Task: estimate the PBEsol+SOC result for Cr5Pb (Cmmm) (remark: doubtful).
Answer: electronic density of states near the Fermi level (within about 0.2 eV) 0.642 states/eV per atom, maximum atom-resolved spin moment 1.567 Bohr magnetons and largest orbital moment magnitude on any atom 0.025 Bohr magnetons